{"compound": "Rh/Rh(111), single adatom at an A-type step with alternating Rh and Ti edge atoms", "method": "r2SCAN+rVV10", "remark": "this method missed its lab check on barriers; the program warned about an electronic state; the slab's magnetism may be an artefact; the added element's arrangement is assumed", "energy barrier for hops parallel to the step, at its lower edge [eV]": 0.853}
{"compound": "single Mo atom adsorbed at a close-packed step of Ta(110)", "method": "r2SCAN+rVV10", "remark": "this method missed its lab check on barriers; the slab's magnetism may be an artefact", "energy barrier for hops parallel to the step, at its lower edge [eV]": 0.534, "ES barrier for descent by hopping, E_saddle(step) − E_saddle(terrace) [eV]": 1.400, "Ehrlich–Schwoebel barrier for exchange (step-descent saddle energy minus terrace saddle energy) [eV]": -0.418}
{"compound": "a single Ru adatom at a B step (with a triangular microfacet), with Mn in every third site of its edge, of Ru(0001)", "method": "DFT-PBEsol", "remark": "the same calculation in r2SCAN+rVV10 missed its lab check on barriers; functionals disagree on its spin; the added element's arrangement is assumed", "energy barrier for hops parallel to the step, at its lower edge [eV]": 0.596, "barrier for adatom descent by rolling over the step edge, from the upper-edge site [eV]": 0.809, "ES barrier for descent by hopping, E_saddle(step) − E_saddle(terrace) [eV]": 0.181, "interlayer diffusion barrier by the exchange (push-out) mechanism, from the upper step edge [eV]": 0.292, "Ehrlich–Schwoebel barrier for exchange (step-descent saddle energy minus terrace saddle energy) [eV]": -0.337}